Computed values

Q: What does rev-vdW-DF2 give for the dissociation of adsorbed CH3C(CH2)CH2 into adsorbed CH3C(CH)CH2 and H on Mo(321)?
A: The C-H distance in the transition state (breaking bond) is 1.50 Å, the magnitude of the transition state's imaginary frequency (rigid slab) is 894 cm-1, the net Bader charge on the adsorbate in the transition state is -1.04 e and the zero-point correction to the forward barrier is -0.18 eV.

Task: estimate the rev-vdW-DF2 result for the reaction Ir(C2H4)2(Cp)* + O* → Ir(cyclo[CCHCHCHCH])(C2H4)2* + OH* on Ir(211).
Answer: C-H distance in the transition state (breaking bond) 1.35 Å, H-O distance in the transition state (forming bond) 1.26 Å, magnitude of the transition state's imaginary frequency (rigid slab) 1412 cm-1, net Bader charge on the adsorbate in the transition state -0.68 e and zero-point correction to the forward barrier -0.13 eV

Task: estimate the rev-vdW-DF2 result for CH3CH(CH3)NCH2* → CH3CH(CH3)NCH* + H* on the Si-terminated CoSi2(111) surface.
Answer: C-H distance in the transition state (breaking bond) 1.48 Å, magnitude of the transition state's imaginary frequency (rigid slab) 871 cm-1, net Bader charge on the adsorbate in the transition state -1.09 e and zero-point correction to the forward barrier -0.15 eV

Task: estimate the rev-vdW-DF2 result for the CHCHCHCHCCHC* + O* → CCHCHCHCCHC* + OH* step on the (10-11) surface of Ru.
Answer: C-H distance in the transition state (breaking bond) 1.36 Å, H-O distance in the transition state (forming bond) 1.23 Å, magnitude of the transition state's imaginary frequency (rigid slab) 1436 cm-1, net Bader charge on the adsorbate in the transition state -1.93 e and zero-point correction to the forward barrier -0.13 eV

Task: estimate the rev-vdW-DF2 result for *CH3 → *CH2 + *H on the Al/Rh-terminated RhAl(110) facet.
Answer: C-H distance in the transition state (breaking bond) 1.73 Å, magnitude of the transition state's imaginary frequency (rigid slab) 722 cm-1, net Bader charge on the adsorbate in the transition state -0.52 e and zero-point correction to the forward barrier -0.12 eV

Q: What does rev-vdW-DF2 give for the surface reaction CH3CH2CH2* → CH3CHCH2* + H* on the Si-terminated IrSi(011) surface (axes b < a < c)?
A: The C-H distance in the transition state (breaking bond) is 1.92 Å, the magnitude of the transition state's imaginary frequency (rigid slab) is 130 cm-1, the net Bader charge on the adsorbate in the transition state is -0.29 e and the zero-point correction to the forward barrier is -0.16 eV.

Task: estimate the rev-vdW-DF2 result for *CHC → *C2 + *H on the Co/Si-terminated CoSi(100) facet.
Answer: C-H distance in the transition state (breaking bond) 1.66 Å, magnitude of the transition state's imaginary frequency (rigid slab) 818 cm-1, net Bader charge on the adsorbate in the transition state -1.38 e and zero-point correction to the forward barrier -0.14 eV

Task: estimate the rev-vdW-DF2 result for the reaction cyclo[CH2CH2CH2CHCH]* → cyclo[CH2CH2CHCHCH]* + H* on Si-terminated C49-TiSi2(021) (axes a < c < b).
Answer: C-H distance in the transition state (breaking bond) 1.36 Å, magnitude of the transition state's imaginary frequency (rigid slab) 761 cm-1, net Bader charge on the adsorbate in the transition state -0.52 e and zero-point correction to the forward barrier -0.19 eV

Task: estimate the rev-vdW-DF2 result for the reaction Rh(cod)* → Rh(cyclo[CCH2CH2CHCHCH2CH2CH])* + H* on Rh(211) (cod: 1,5-cyclooctadiene).
Answer: C-H distance in the transition state (breaking bond) 1.50 Å, magnitude of the transition state's imaginary frequency (rigid slab) 737 cm-1, net Bader charge on the adsorbate in the transition state 0.10 e and zero-point correction to the forward barrier -0.15 eV

Q: What does rev-vdW-DF2 give for the reaction EtCpH* → (EtCp)* + H* on Ru/Si-terminated CsCl-type RuSi(110) (EtCpH: 1-ethylcyclopentadiene)?
A: The C-H distance in the transition state (breaking bond) is 1.54 Å, the magnitude of the transition state's imaginary frequency (rigid slab) is 1080 cm-1, the net Bader charge on the adsorbate in the transition state is -0.27 e and the zero-point correction to the forward barrier is -0.22 eV.

Q: What does rev-vdW-DF2 give for the reaction cyclo[CH2CH2CH2CH2CH]* → cyclo[CH2CH2CH2CHCH]* + H* on Si-terminated ZrSi2(021) (axes c < a < b)?
A: The C-H distance in the transition state (breaking bond) is 1.83 Å, the magnitude of the transition state's imaginary frequency (rigid slab) is 461 cm-1, the net Bader charge on the adsorbate in the transition state is -1.32 e and the zero-point correction to the forward barrier is -0.20 eV.

Task: estimate the rev-vdW-DF2 result for the reaction Cu(dmap)2* → Cu(CH3N(CH3)CH2CH(CH2)O)(dmap)* + H* on Al-terminated θ-CuAl2(001) precovered with 21.9 Cu per nm² (1.83 nm² cell, dmap: 1-dimethylamino-2-propoxide) (remark: the layer has a lower arrangement that the search missed; the barrier may be far too high, as the path may not begin at the reactant's lowest pose; the surface itself rearranges; the layer rearranges into a lower form than its reference; the layer is metastable).
Answer: C-H distance in the transition state (breaking bond) 1.76 Å, magnitude of the transition state's imaginary frequency (rigid slab) 836 cm-1, net Bader charge on the adsorbate in the transition state -0.60 e and zero-point correction to the forward barrier -0.20 eV

Task: estimate the rev-vdW-DF2 result for CH2C(ads) → CHC(ads) + H(ads) on Si-terminated RhSi(011) (MnP type, axes b < a < c).
Answer: C-H distance in the transition state (breaking bond) 1.54 Å, magnitude of the transition state's imaginary frequency (rigid slab) 861 cm-1, net Bader charge on the adsorbate in the transition state -1.61 e and zero-point correction to the forward barrier -0.14 eV

Task: estimate the rev-vdW-DF2 result for the dissociation of adsorbed CH3CH2O into adsorbed CH3CHO and H on W(110).
Answer: C-H distance in the transition state (breaking bond) 1.55 Å, magnitude of the transition state's imaginary frequency (rigid slab) 981 cm-1, net Bader charge on the adsorbate in the transition state -0.81 e and zero-point correction to the forward barrier -0.19 eV

Task: estimate the rev-vdW-DF2 result for the reaction C2H5* + O* → C2H4* + OH* on Co(0001).
Answer: C-H distance in the transition state (breaking bond) 1.57 Å, H-O distance in the transition state (forming bond) 1.30 Å, magnitude of the transition state's imaginary frequency (rigid slab) 1470 cm-1, net Bader charge on the adsorbate in the transition state -1.06 e and zero-point correction to the forward barrier -0.16 eV

Q: What does rev-vdW-DF2 give for the reaction CH3C(O)CHC(O)CHO* + O* → CH3C(O)CHC(O)CO* + OH* on Cu(111) (remark: the barrier may be too low, as DFT didn't follow the whole path)?
A: The C-H distance in the transition state (breaking bond) is 1.50 Å, the H-O distance in the transition state (forming bond) is 1.12 Å, the magnitude of the transition state's imaginary frequency (rigid slab) is 558 cm-1, the net Bader charge on the adsorbate in the transition state is -1.49 e and the zero-point correction to the forward barrier is -0.15 eV.

Q: What does rev-vdW-DF2 give for hydrogen transfer from adsorbed CH3CHCH2 to the N-terminated ε-TaN(10-11) surface to form adsorbed CH3CCH2?
A: The C-H distance in the transition state (breaking bond) is 1.44 Å, the magnitude of the transition state's imaginary frequency (rigid slab) is 574 cm-1, the net Bader charge on the adsorbate in the transition state is -0.91 e and the zero-point correction to the forward barrier is -0.13 eV.

Task: estimate the rev-vdW-DF2 result for conversion of the ring species cyclo[CCHCHCHCH]* to cyclo[CCCHCHCH]* with release of H* onto Al/Ni-terminated NiAl(110).
Answer: C-H distance in the transition state (breaking bond) 1.69 Å, magnitude of the transition state's imaginary frequency (rigid slab) 724 cm-1, net Bader charge on the adsorbate in the transition state -1.49 e and zero-point correction to the forward barrier -0.13 eV

Q: What does rev-vdW-DF2 give for *CH3CCH → *CH3CC + *H on the Al/Sc-terminated Al3Sc(111) facet?
A: The C-H distance in the transition state (breaking bond) is 1.57 Å, the magnitude of the transition state's imaginary frequency (rigid slab) is 1105 cm-1, the net Bader charge on the adsorbate in the transition state is -1.90 e and the zero-point correction to the forward barrier is -0.17 eV.

Task: estimate the rev-vdW-DF2 result for cyclo[CH2CH2CH2CH2CH2]* → cyclo[CH2CH2CH2CH2CH]* + H* on Si-terminated PtSi(011) (b < a < c).
Answer: C-H distance in the transition state (breaking bond) 1.49 Å, magnitude of the transition state's imaginary frequency (rigid slab) 1136 cm-1, net Bader charge on the adsorbate in the transition state -0.26 e and zero-point correction to the forward barrier -0.15 eV

Task: estimate the rev-vdW-DF2 result for the decomposition C2H2* → CHC* + H* over Ni-terminated δ-Ni2Si(100), indexed with b < a < c.
Answer: C-H distance in the transition state (breaking bond) 1.88 Å, magnitude of the transition state's imaginary frequency (rigid slab) 562 cm-1, net Bader charge on the adsorbate in the transition state -1.08 e and zero-point correction to the forward barrier -0.17 eV